Simulation summary

Formula  Symmetry  Case  Method  Remark  Result
GaH3  Immm, no. 71  -  DFT-LDA  -  ΔEf 0.2 eV/atom
InSb-IV  Cmcm, no. 63  ε = +2.4% along [001], all other strain components zero  MACE-MPA-0 (machine-learned potential)  doubtful: it relaxed to a cell whose proportions differ from the given one's by over 8%  total energy per atom referenced to zero strain 1.522 meV/atom; applied uniaxial stress (σ > 0 for tension) 0.642 GPa
As2CrHf  P-3m1, no. 164  -  optPBE-vdW  -  net magnetization 0.0 μ_B/atom
As3Sr  C2/m, no. 12  -  hybrid DFT (HSE06)  -  ΔEf -0.7 eV/atom